Simulation summary

Formula, Case, Functional, Remark, Result
atomic Br adsorbed on the Al-terminated (110) surface of D0₂₃ ZrAl3, 1.47 nm² surface supercell, RPBE//rev-vdW-DF2, not checked against measurements, "average formation energy per adsorbed species at 9.5 per square nanometre, relative to Br2 in the gas phase -1.27 eV; average formation energy per adsorbed species at 10.2 per square nanometre, relative to Br2 in the gas phase -1.18 eV"
HCOO* on Rh(100), 1.16 nm² surface supercell, RPBE//rev-vdW-DF2, "a forced packing, past saturation", "ΔEf per adsorbate at θ = 11.2 nm⁻² (ref. H2O(g), CH4(g), H2(g)) 3.43 eV; ΔEf per adsorbate at θ = 12.0 nm⁻² (ref. H2O(g), CH4(g), H2(g)) 3.75 eV"
Si/Ir(100) adlayer system with atomic Si, 1.19 nm² surface supercell, rev-vdW-DF2, -, "mean formation energy per adsorbate at 0.8 per nm², against SiH4(g) and H2(g) -2.47 eV; mean formation energy per adsorbate at 2.5 per nm², against SiH4(g) and H2(g) -2.50 eV; mean formation energy per adsorbate at 5.0 per nm², against SiH4(g) and H2(g) -2.39 eV; mean formation energy per adsorbate at 6.7 per nm², against SiH4(g) and H2(g) -2.33 eV; mean formation energy per adsorbate at 10.1 per nm², against SiH4(g) and H2(g) -1.66 eV; mean formation energy per adsorbate at 16.8 per nm², against SiH4(g) and H2(g) -1.08 eV"
layer of adsorbed CH3CH(CH2)CH3 on aluminum-terminated Ni2Al3 (10-11), 1.21 nm² surface supercell, RPBE//rev-vdW-DF2, not checked against measurements, "mean formation energy per adsorbate at 0.8 per nm², against CH4(g) and H2(g) 2.69 eV; mean formation energy per adsorbate at 1.7 per nm², against CH4(g) and H2(g) 2.72 eV; mean formation energy per adsorbate at 2.5 per nm², against CH4(g) and H2(g) 2.79 eV; mean formation energy per adsorbate at 3.3 per nm², against CH4(g) and H2(g) 2.86 eV; mean formation energy per adsorbate at 4.1 per nm², against CH4(g) and H2(g) 3.08 eV; mean formation energy per adsorbate at 5.0 per nm², against CH4(g) and H2(g) 3.56 eV"